Simulation summary

* ZrZnAl$_{2}$ (111) in No. 123: RPBE (remark: on (111), O next to Zr, H to Al and Zr) RPBE activation energy for H$_{2}$O dissociation from the gas phase 0.26 eV, dissociation barrier of adsorbed H$_{2}$O (RPBE) 0.68 eV, H$_{2}$O dissociation TS energy (RPBE) 0.26 eV, final-state energy E$_{FS}$ for H$_{2}$O dissociation (adjacent fragments, RPBE) -0.92 eV
* Mo$_{3}$Ga$_{2}$C (110) in No. 213: RPBE (remark: on (110), next to Mo) RPBE activation energy for H$_{2}$O dissociation from the gas phase 0.19 eV, dissociation barrier of adsorbed H$_{2}$O (RPBE) 0.77 eV, H$_{2}$O dissociation TS energy (RPBE) 0.19 eV, final-state energy E$_{FS}$ for H$_{2}$O dissociation (adjacent fragments, RPBE) -1.10 eV
* Ti$_{2}$GeSi$_{3}$ (001) in No. 51: RPBE (remark: on (001), O next to Ge, H to Ge and Ti) RPBE activation energy for H$_{2}$O dissociation from the gas phase 1.14 eV, dissociation barrier of adsorbed H$_{2}$O (RPBE) 1.20 eV, H$_{2}$O dissociation TS energy (RPBE) 1.14 eV
* LiPt8Cu15 in Fmmm, (113) surface: RPBE (remark: on the LiPt4Cu7 side of (113), O next to Cu and Li, H to Pt) RPBE activation energy for H$_{2}$O dissociation from the gas phase 0.44 eV, dissociation barrier of adsorbed H$_{2}$O (RPBE) 0.80 eV, H$_{2}$O dissociation TS energy (RPBE) 0.44 eV
* Mo$_{3}$NiPt$_{2}$ (001) in No. 51: RPBE (remark: on (001), O next to Mo and Pt, H to Pt) RPBE activation energy for H$_{2}$O dissociation from the gas phase 0.67 eV, H$_{2}$O dissociation TS energy (RPBE) 0.67 eV, final-state energy E$_{FS}$ for H$_{2}$O dissociation (adjacent fragments, RPBE) 0.09 eV
* Ta$_{5}$Au$_{4}$C$_{3}$ (0001) in No. 166: RPBE (remark: on the first side of (0001), next to Au) RPBE activation energy for H$_{2}$O dissociation from the gas phase 1.67 eV, H$_{2}$O dissociation TS energy (RPBE) 1.67 eV, final-state energy E$_{FS}$ for H$_{2}$O dissociation (adjacent fragments, RPBE) 1.34 eV
* Ir28Zn28B in P3, (0001) surface: RPBE (remark: on the B side of (0001), with the saddle 0.20 eV below the gas) RPBE activation energy for H$_{2}$O dissociation from the gas phase 0.00 eV